Simulation summary

Np2PuRb3Se6 in #12, neptunium-237 Mössbauer spectra; r2SCAN+rVV10; isomer shift against NpAl2 (Np): 24 mm/s